DFT results

With DFT (PBEsol), we obtain for yttrium scandium aluminum oxide (Y3ScAl4O12) (space group Pm, No. 6) a computed direct band gap of 4.863 eV.
With HSE06+D3(BJ), we obtain for Zr2TiS2Se4 (space group P3m1, No. 156) (+2% biaxial (0001) strain at constant perpendicular cell length) a computed energy band gap of 0.81 eV.
Calculations on zinc cadmium tin oxide (Zn5CdSnO8) (space group Immm, No. 71) with DFT (PBEsol) yield a me* of 0.18 m0.
Calculations on rorisite (CaFCl) (space group P4/nmm, No. 129) (biaxial ε∥ = +1.2%, (001) plane) with hybrid DFT (HSE06) yield an a of 3.930 Å, a cell length c of 6.792 Å, a crystallographic density Dx of 2.993 g/cm^3, a nearest-neighbor distance averaged over all atoms of 2.572 Å, a smallest first-neighbour distance of chlorine of 2.989 Å and a longest Cl–neighbour distance in the first coordination sphere of 3.404 Å. In experiments on unstrained CaFCl (rorisite, P4/nmm), a = 3.89, c = 6.81 Å.